DFT results

When an O atom (bonded to 3 In and 1 Ga at 1.98 to 2.23 Å) in amorphous InGaZnO_x (In/Ga/Zn molar ratio 1/2/1) (no defects, quench #4) is calculated with LAK on r²SCAN geometries (remark: such values missed their lab check; a learned potential made the glass), the C_Q (e²qQ/h) of ¹⁷O is 1.67 MHz.
We ran scalar-relativistic r²SCAN on an isolated neutral Co–Zr atom pair (lowest electronic state found, unrestricted calculation) and found that its ⟨S²⟩ at 0.6 Å is 3.76, its ⟨S²⟩ at 0.7 Å is 0.80, its ⟨S²⟩ at 0.8 Å is 0.79, its ⟨S²⟩ at 0.9 Å is 0.81, its ⟨S²⟩ at 1 Å is 0.87 and its ⟨S²⟩ at 1.1 Å is 0.96.
When the reaction C4H10N* + H2O → BuNH2 + OH* at a full inhibitor layer of butylamine (bound by BuNH2 → C4H10N* + ½ H2; 2.5 per nm²) on bare Ru(0001) slab (simulation cell cross-section 1.57 nm²) is calculated with optB88-vdW//r²SCAN+rVV10 (remark: r2SCAN+rVV10 missed its lab check on layers' densities and losses; a higher saddle may lie on the way), the activation barrier from the adsorbed state is 0.93 eV and the apparent activation energy relative to the separated reactants is 0.28 eV.
We ran DFT (LDA) on AlN (wurtzite), Mg content 16.7% and Hf content 16.7% of cation sites ((0001) layer biaxially strained by -1%, one quasi-random Al₃₂Mg₈Hf₈N₄₈ structure, one polar domain) (remark: not checked against measurements) and found that its piezoelectric coefficient e33 is 2.24 C/m², its piezoelectric coefficient e31 is -0.74 C/m², its piezoelectric coefficient e15 is -0.40 C/m² and its e31,eff of a substrate-clamped thin film is -1.92 C/m².
When the reaction [C4H10O3P]* + Mo(CO)6 → [C4H10O3P]Mo(CO)5* + CO at a full inhibitor layer of butylphosphonic acid (bound by BuPO3H2 + OH* → PC4H10O3* + H2O; 3.4 per nm²) on amorphous SiO₂ film surface with an areal OH density of 4.1/nm² (simulation cell cross-section 1.45 nm²) is calculated with optB88-vdW//r²SCAN+rVV10 (remark: not checked against measurements; an unconfirmed saddle; one patch of a glass that a learned potential made; the slab has a lower form), the apparent activation energy relative to the separated reactants is 0.42 eV and the activation barrier from the adsorbed state is 1.44 eV.
When the fluorine–fluorine complex (F_O–F_O) in m-HfO₂ (charge -1, spin 1/2, on the O site with 3 Hf at a mean 2.08 Å and the O site with 3 Hf at a mean 2.08 Å, about C1 symmetry, nucleus: Hf with 5 O at 2.05 to 2.60 Å and 1 F at 2.23 Å, with the most spin) is calculated with hybrid DFT (HSE06) (remark: hardly checked against measurements for such a metal; the orbital term is left out, and may be large; the isotropic part lacks core polarization), the isotropic hyperfine coupling constant of ¹⁷⁷Hf is 138 MHz and the ¹⁷⁷Hf dipolar HFC A_dip (A∥ = A_iso + 2A_dip) is -6.27 MHz.
We ran HSE06 ΔSCF on r²SCAN+rVV10 geometries on a Hf atom (bonded to 4 Cl, and to 3 O of the surface) of intact adsorbed HfCl4 on MgO with a hydroxylated (111) face carrying bridging OH at an areal density of 13.1 nm⁻² (adsorbate coverage of 1.09 per nm²) (remark: not checked against measurements; less sure for a transition metal in a compound) and found that its EB(Hf 4f7/2) − EB(Hf 4f7/2 of Hf bonded to 4 Cl in gas-phase HfCl₄) is -4.47 eV.
When CdTe in #216 (sheared along [11̄0] on (111), cell otherwise free to relax) is calculated with DFT (r2SCAN), the interatomic distance of the most elongated Cd-Te neighbor pair at 38.5% applied shear strain is 2.927 angstrom, the interatomic distance of the most elongated Cd-Te neighbor pair at 40.2% applied shear strain is 2.934 angstrom and the interatomic distance of the most elongated Cd-Te neighbor pair at 42% applied shear strain is 2.942 angstrom.
We ran harmonic transition-state theory on r²SCAN+rVV10//rev-vdW-DF2 on AlH₃Cl* dissociation to AlH₂Cl* + H* at the (111) surface of copper (remark: the same calculation in rev-vdW-DF2 missed its lab check on barriers) and found that its log10(kf/s⁻¹) at 200 °C is 12.5, its log10(kf/s⁻¹) at 300 °C is 12.6, its log10(kf/s⁻¹) at 400 °C is 12.6 and its base-10 logarithm of the per-site reverse rate constant in s⁻¹ at 300 °C and unit coverages is 11.5.
We ran r²SCAN+rVV10 on MoF₆ adsorbed on a bare Cu₂O(111) slab (molecularly adsorbed at 0.81 per nm²) (remark: partly dissociated, with a bond stretched by over 18%; the gap nearly closes, so it's sensitive to the cell and method; distant slab atoms move, so it may depend on the cell's size; the surface is metastable, as it has a lower form) and found that its total Bader charge summed over the adsorbate atoms, net of nuclear charge is -1.08 e, its vacuum level shift upon adsorption is 1.25 eV and its adsorbate magnetic moment, Hirshfeld spin analysis, magnitude is 1.04 Bohr magnetons.
When the band of the bend of GeH bonded to Ge and two Si (2 modes per cell) at the reacting site after the step SnH4(g) → SnH3* + H* (at the two atoms of one dimer (bare Ge and bare Ge)) on (2×1) Si(001) with H termination everywhere else (supercell cross-section 2.4 nm²) is calculated with r²SCAN+rVV10 (remark: the product may have lower forms), the min. harmonic freq. in the band is 557 cm⁻¹ and the ν̃_harm of the band's highest-wavenumber component is 571 cm⁻¹.
We ran PBEsol on r²SCAN+rVV10 geometries on perovskite SrTiO₃:Al,Ta (1 Al_Ti + 1 Ta_Ti per 8 f.u.) (lowest-energy configuration found, zero stress, space group Pm, pseudocubic axes with a ≤ b ≤ c) (remark: not checked against measurements) and found that its mean Born effective charge Z*aa of Ta is 7.95 e, its average Z*bb(Ta) is 7.96 e, its mean cc component of the Born effective charge tensor of Ta is 6.17 e, its mean Born effective charge Z*aa of Al is 4.09 e, its average Z*bb(Al) is 4.09 e and its mean cc component of the Born effective charge tensor of Al is 3.88 e.
We ran r²SCAN-D4/SMD//B3LYP-D4 with no outer waters on the aqueous-phase ligand substitution step [Hf(OH)₆]²⁻ + C₂H₄O₂ ⇄ [Hf(C₂H₃O₂)(OH)₅]²⁻ + H₂O (ligand, in any protonation state: acetate) (remark: not checked against measurements, and ωB97M-V/SMD's mean absolute error on binding constants is 8.1 log units) and found that its log K at 25 °C is 6.4.
When germanium hopping between interstitial positions in bixbyite In₂O₃ (path: the lowest for long-range travel, charge +2) is calculated with hybrid DFT (HSE06) (remark: a rival form or path lies close; not checked against measurements), the minimum eigenvalue of ΔPij = Pij(saddle) − ⟨Pij(ground state)⟩, averaged over orientations, P being the elastic dipole tensor (positive for expansion) is -2.6 eV, the middle principal value of the elastic dipole difference between the transition state and the orientational average of the ground state, positive for expansion is -0.1 eV and the largest eigenvalue of ΔPij = Pij(saddle) − ⟨Pij(ground state)⟩ averaged over orientations (positive for lattice expansion) is 13.6 eV.
When a T-phase (P42/nmc) Hf₀.₅Zr₀.₅O₂ (100) film with 10 layers of metal ions and vacuum on both sides (pristine surface, alternating planes of hafnium and zirconium, indexed using lattice parameters 3.6, 3.6 and 5.2 Å) is calculated with r²SCAN+rVV10 (remark: not checked against measurements; it may have no barrier to the lower form; only metastable), the avg. cation Bader charge, cation layer no. 1 from surface, avg. of both faces is 2.61 e, the avg. cation Bader charge, cation layer no. 2 from surface, avg. of both faces is 2.65 e, the avg. cation Bader charge, cation layer no. 3 from surface, avg. of both faces is 2.68 e, the avg. cation Bader charge, cation layer no. 4 from surface, avg. of both faces is 2.68 e and the avg. cation Bader charge, cation layer no. 5 from surface, avg. of both faces is 2.68 e.
We ran r²SCAN on r²SCAN+rVV10 geometries on V-substituted 2H-WS₂ (P63/mmc, 12.5% of the W sublattice, 2.3×10²¹ dopants/cm³) (layered bulk, neutral dopants in a periodic supercell, undoped r2SCAN+rVV10 lattice parameters, without SOC) (remark: the same calculation in HSE06 missed its lab check) and found that its rigid-band m*_opt of the dopant-free host at matched hole concentration is 0.852 mₑ and its unscreened plasma energy of the undoped host in the rigid-band approximation at the same hole concentration is 1.93 eV.
When the removal of one surface atom as WCl4(g) on W(110) slab, initially bare, with Cl surface coverage of 10.6 atoms per square nanometre (0.85 nm^2 surface supercell) is calculated with RPBE//r²SCAN+rVV10 (remark: not checked against measurements; an upper bound), the lowest removal energy found among the sites, with any ligands supplied by the surface is 3.28 eV.
We ran scalar-relativistic MP2 on an isolated neutral Cu–Hg atom pair (lowest state found, E(AB) − E(A) − E(B)) (remark: not checked against measurements) and found that its pair interaction energy at an interatomic distance of 1.4 Å is 31.36 eV, its pair interaction energy at an interatomic distance of 1.5 Å is 19.81 eV, its pair interaction energy at an interatomic distance of 1.6 Å is 12.34 eV, its pair interaction energy at an interatomic distance of 1.8 Å is 4.439 eV, its pair interaction energy at an interatomic distance of 2 Å is 1.247 eV and its pair interaction energy at an interatomic distance of 2.2 Å is 0.062 eV.
When the reaction 1/3 IrAl(s) + Al(CH3)2Cl(g) → 1/3 AlCl3(s) + 1/3 IrAl3(s) + 1/2 C(s) + 3/2 CH4(g) is calculated with optB88-vdW//rev-vdW-DF2 (remark: this method missed its lab check, putting depositions too far uphill), the ΔE_elec of reaction is -1.29 eV, the free energy of reaction, ΔGr, at 200 °C and a partial pressure of 1 bar for each gas is -1.14 eV, the free energy of reaction, ΔGr, at 300 °C and a partial pressure of 1 bar for each gas is -1.12 eV and the free energy of reaction, ΔGr, at 400 °C and a partial pressure of 1 bar for each gas is -1.09 eV.
We ran harmonic transition-state theory on rev-vdW-DF2 on the reaction MoO* → Mo* + O* on Si-terminated Mo5Si3(110) (remark: this method missed its lab check on barriers; the saddle has no imaginary mode on a rigid slab) and found that its log10(kf/s⁻¹) at 200 °C is 4.7, its log10(kf/s⁻¹) at 300 °C is 6.0, its log10(kf/s⁻¹) at 400 °C is 6.9 and its base-10 logarithm of the per-site reverse rate constant in s⁻¹ at 300 °C and unit coverages is 8.5.
We ran r²SCAN-D4//ωB97X-D3(BJ) on the product complex of the gas-phase abstraction AlF3 + H → AlF2 + HF (doublet) (remark: not checked against measurements) and found that its H(298 K) − ΣH(free reactants, 298 K) is 31.8 kJ mol⁻¹.
We ran optB88-vdW//r²SCAN+rVV10 on the reaction HfCl4 → HfCl4* (between the inhibitors) at a full inhibitor layer of 3-hexyne (bound by hexyne → C6H9* + ½ H2; 3.3 per nm²), less one molecule per cell, on bare Mo(110) (1.54 nm² cell) (remark: not checked against measurements) and found that its reaction energy from the separated reactants to the adsorbed products is -1.67 eV.
We ran r²SCAN ΔSCF on r²SCAN+rVV10 geometries on a surface Si atom (bonded to 2 Si and 4 Ti, and to Si of the adsorbate; 0.1 Å below the adsorbate-free surface's top heavy atom) beside reacted trisilylamine (split into H8NSi3 (on Si and Ti) and H (on Si and Ti)) on clean C54-TiSi₂(001) (adsorbate coverage of 0.64 per nm²) (remark: its lab check passed, but had no case like this; the thin slab distorts; the surface is metastable, as it has a lower form; other products may be lower) and found that its Si 2p3/2 binding energy (referenced to the Fermi level, calibrated to one measured line) is 99.13 eV, its Si 2p3/2 BE shift from the substrate signal is 0.15 eV, its initial-state Si 2p3/2 chemical shift referenced to the substrate signal is 0.17 eV and its ΔBE_final(Si 2p3/2) vs. substrate peak is -0.02 eV.
We ran a collision-limit estimate on ωB97M-V//PBE0-D3(BJ) on the gas-phase reaction ScCp2(SiH3) → ScCp2 + SiH3 (remark: not checked against measurements) and found that its maximum possible log10 k∞ at 200 °C, k∞ in s⁻¹ is -8.7, its maximum possible log10 k∞ at 300 °C, k∞ in s⁻¹ is -4.1 and its maximum possible log10 k∞ at 400 °C, k∞ in s⁻¹ is -0.9.